Calculated properties

Ga2Al2P3Sb [Cm] by GGA-PBEsol (remark: doubtful) → low-frequency dielectric constant 12.9
C$_{6}$H$_{10}$N$_{2}$O$_{4}$ [Ibam, orthorhombic], pressure: 4.5 GPa by r²SCAN+D3(BJ) → distance from H to its farthest first-shell neighbor 1.079 Å, relative volume change -10.73 %